{"formula": "ZrTa4Mn5", "sg": "P4/mmm", "xc": "r²SCAN", "free-carrier plasma energy without interband screening [eV]": 4.25, "unscreened plasma energy (minimum over polarisation directions) [eV]": 3.54, "lowest plasmon energy [eV]": 21.05, "solar absorptance α_s (opaque) [%]": 44, "VLT (10 nm film) [%]": 11, "width of the photon-energy range with hyperbolic dispersion [eV]": 0.00}
{"formula": "tetragonal Ag5 Cl8 Li1", "sg": "I-4", "xc": "r²SCAN", "free-carrier plasma energy without interband screening [eV]": 1.80, "unscreened plasma energy (minimum over polarisation directions) [eV]": 1.15, "lowest plasmon energy [eV]": 1.65, "width of the transparency window above the plasmon [eV]": 3.18, "solar absorptance α_s (opaque) [%]": 78, "VLT (10 nm film) [%]": 89}
{"formula": "Y2Sc", "sg": "I4/mmm", "xc": "r²SCAN", "free-carrier plasma energy without interband screening [eV]": 2.69, "unscreened plasma energy (minimum over polarisation directions) [eV]": 1.57, "lowest plasmon energy [eV]": 12.46, "Q_LSP (−ε′/ε″) at 633 nm": 0.03, "solar absorptance α_s (opaque) [%]": 48, "VLT (10 nm film) [%]": 32}
{"formula": "rhombohedral Co1 Ni3 Sc2", "sg": "R-3m", "xc": "r²SCAN", "free-carrier plasma energy without interband screening [eV]": 3.41, "unscreened plasma energy (minimum over polarisation directions) [eV]": 3.34, "lowest plasmon energy [eV]": 9.90, "Q_LSP (−ε′/ε″) at 633 nm": 0.38, "solar absorptance α_s (opaque) [%]": 36, "VLT (10 nm film) [%]": 21}
{"formula": "trigonal Pt3 Sb2", "sg": "P-3m1", "xc": "r²SCAN", "free-carrier plasma energy without interband screening [eV]": 5.89, "unscreened plasma energy (minimum over polarisation directions) [eV]": 5.32, "lowest plasmon energy [eV]": 13.90, "Q_LSP (−ε′/ε″) at 633 nm": 0.48, "solar absorptance α_s (opaque) [%]": 34, "VLT (10 nm film) [%]": 28}
{"formula": "NdAuAs2", "sg": "Pnma", "xc": "r²SCAN", "free-carrier plasma energy without interband screening [eV]": 2.31, "unscreened plasma energy (minimum over polarisation directions) [eV]": 1.03, "lowest plasmon energy [eV]": 14.46, "solar absorptance α_s (opaque) [%]": 51, "VLT (10 nm film) [%]": 20, "width of the photon-energy range with hyperbolic dispersion [eV]": 0.05}
{"formula": "Mg3Zn2", "sg": "Immm", "xc": "r²SCAN", "free-carrier plasma energy without interband screening [eV]": 6.83, "unscreened plasma energy (minimum over polarisation directions) [eV]": 5.88, "lowest plasmon energy [eV]": 11.35, "Q_LSP (−ε′/ε″) at 633 nm": 1.0, "solar absorptance α_s (opaque) [%]": 19, "VLT (10 nm film) [%]": 14}
{"formula": "tetragonal ordered RuGe0.5Si0.5", "sg": "P4/mmm", "xc": "r²SCAN", "free-carrier plasma energy without interband screening [eV]": 6.23, "lowest plasmon energy [eV]": 23.34, "solar absorptance α_s (opaque) [%]": 45, "VLT (10 nm film) [%]": 31, "width of the photon-energy range with hyperbolic dispersion [eV]": 0.00, "mean ε2 over 800–2500 nm (interband only, no Drude term)": 10}